DFT results

At the TM level, YGe (100) in No. 62 (thickness t = 3.9 Å) shows a workfunction of 2.80 eV.